AuBaGaZn2 (space group I4mm, No. 107), Hf_Ba center, 1 in 5 / GGA-PBEsol / substitution energy E_sub 1.6 eV
CdGe2Y2 (space group P4/mbm, No. 127), Sn_Ge center, 1 in 12 / r2SCAN+SOC (remark: doubtful: it includes the strain energy of another functional's geometry) / substitution energy E_sub 0.6 eV
S3Se2Sn3Te (space group P1, No. 1), Sb_Te center, 1 in 4 / HSE06+D3(BJ) / substitution energy E_sub 1.2 eV
GaGe4Rh3Y2 (space group P-4m2, No. 115), Cd_Ga center, 1 in 4 / r2SCAN meta-GGA / substitution energy E_sub 0.5 eV